Simulation summary

With DFT (PBEsol), we obtain for ScAl3N4 in Pm-3m (+3% uniaxial strain along [110]) a V/N of 9 A^3/atom.
Calculations on trigonal Cd$_2$ZnS$_2$Se in P3m1, #156 (uniaxially strained by +2.4% along [11$\bar{2}$0]) with DFT (PBE) (remark: doubtful) yield a static ε$_r$ of 11.
Calculations on rhombohedral ordered In$_{0.5}$GaAl$_{0.5}$Se$_3$ in R3, #146 (uniaxially strained by -3% along [0001]) with DFT (PBEsol) (remark: doubtful: the k-mesh, or the interpolation on it, may be too coarse) yield a N(E) within ~0.2 eV of E$_F$ of 0.013 states/eV per atom.
Calculations on trigonal hafnium tungsten aluminum carbide (Hf$_2$W$_2$AlC$_3$) in P$\bar{3}$m1, #164 (-1.5% equibiaxial strain in (0001)) with SevenNet-l3i5 (machine-learned potential) yield an E(ε) − E(0) of 4.466 meV per atom and an average in-plane normal stress (+ tensile, − compressive) of -3.570 GPa.